Computed values

- α-cristobalite SiO$_2$(101) terminated by 4.9 non-geminal single silanol groups per nm², reaction O-Cu(hfac)* + H2 → O-CuH* + Hhfac (co-reactant's ligand exchange; following O-H* + Cu(hfac)2 → O-Cu(hfac)* + Hhfac; the grafted Cu is bonded to one O of the surface), 1.63 nm² surface cell: transition-state theory on rev-vdW-DF2//r2SCAN+rVV10 (remark: r2SCAN+rVV10 missed its lab check on barriers; the products lie above the transition state) log10 of the rate of crossing the barrier in s⁻¹ (from the gas at 1 Torr, per free site, 100 °C) -8.9, log10 of the rate of crossing the barrier in s⁻¹ (from the gas at 1 Torr, per free site, 200 °C) -6.2, log10 of the rate of crossing the barrier in s⁻¹ (from the gas at 1 Torr, per free site, 300 °C) -4.4, log10 of the rate of crossing the barrier in s⁻¹ (from the gas at 1 Torr, per free site, 400 °C) -3.2
- Ge(111) with every top Ge atom bearing a single F, etch step Cl2(g) → Cl (on its neighbour Ge) + Cl (on the site's own Ge), with the surface's Ge-Ge (the named bond) parted (the first reaction of Cl2 near the Ge-Ge back bond of (*Ge)2GeF2; once the site has reacted with 1 F2), 1.25 nm² surface cell: transition-state theory on rev-vdW-DF2//r2SCAN+rVV10 (remark: r2SCAN+rVV10 missed its lab check on barriers; an adsorbed atom starts beneath the surface; another bond may react more easily) log10 of the rate of crossing the barrier in s⁻¹ (from the gas at 1 Torr, per free site, 25 °C) -3.8, log10 of the rate of crossing the barrier in s⁻¹ (from the gas at 1 Torr, per free site, 250 °C) -1.1, log10 of the rate of crossing the barrier in s⁻¹ (from the gas at 1 Torr, per free site, 600 °C) 0.4, log10 of the rate constant of crossing the barrier in s⁻¹ (from the adsorbed state, 25 °C) 3.8, log10 of the rate constant of crossing the barrier in s⁻¹ (from the adsorbed state, 250 °C) 7.4